Task: estimate the r2SCAN on HSE06 geometries result for a nearest-neighbor Lu$_{\mathrm{Hf}}$–F$_{\mathrm{O}}$ pair in m-hafnium(IV) oxide (charge state -1, total spin 1/2, O site with CN = 3 (avg. O–Hf 2.08 Å), point group ≈ C1).
Answer: net unpaired spin on all fluorine atoms combined 0.01 electrons, net unpaired spin on all hafnium atoms combined 0.64 electrons, net unpaired spin on all lutetium atoms combined 0.00 electrons and net unpaired spin on all oxygen atoms combined 0.35 electrons

Task: estimate the r2SCAN on HSE06 geometries result for F on O's site next to F on O's site in rutile TiO2 in P42/mnm (charge +1, spin 1/2, about C1 symmetry) (remark: this charge is never the stable one).
Answer: net unpaired spin on all fluorine atoms combined 0.00 electrons, net unpaired spin on all oxygen atoms combined 0.01 electrons and net unpaired spin on all titanium atoms combined 0.99 electrons

Task: estimate the DD-PBE0 on HSE06 geometries result for a nearest-neighbor N$_{\mathrm{O}}$–F$_{\mathrm{O}}$ pair in rutile tin(IV) oxide in No. 136 (q = +1, S = 1/2, approximately C_2v symmetry).
Answer: net unpaired spin on all fluorine atoms combined 0.00 electrons, net unpaired spin on all nitrogen atoms combined 0.94 electrons, net unpaired spin on all oxygen atoms combined 0.09 electrons and net unpaired spin on all tin atoms combined -0.02 electrons